1. Sr2ZnO2Br2 in C2/m, -0.5% (100) biaxial strain: B3LYP+SOC calculated lowest direct bandgap 5.482 eV
2. In6WO12 in R-3, -2.4% [0001] uniaxial strain: HSE06 calculated lowest direct bandgap 3.813 eV
3. KNaMg2Bi2 in P4mm: WC calculated lowest direct bandgap 0.225 eV
4. CsLaSe2O8 in P-3m1: r2SCAN (remark: doubtful: two programs disagree under PBEsol) calculated lowest direct bandgap 4.980 eV
5. BaTiF6 in Fm-3m: HSE06 calculated lowest direct bandgap 7.187 eV
6. SrBi2S6 in P-31m, +1% [1-100] uniaxial strain: HSE06 calculated lowest direct bandgap 0.839 eV, energy relative to the unstrained structure 0.267 meV/atom, uniaxial stress (tension positive) 0.327 GPa
7. BaCaIn2AsP in C2/m: HSE06 calculated lowest direct bandgap 0.709 eV, hole conductivity effective mass (directional harmonic mean) 0.365 mₑ
8. MgCd2ZnSe4 in Pm, at 0.5 gigapascals: HSE06 calculated lowest direct bandgap 2.111 eV